Calculated properties

crystal; case; method; hafnium–hydroxide bond length [angstrom]; shortest Hf–OH2 bond length [angstrom]; longest Hf–OH2 bond length [angstrom]
aqueous [Hf(OH)(H2O)7]³⁺; dodecahedral, singlet; B3LYP-D4/C-PCM with no outer waters; 1.980; 2.235; 2.349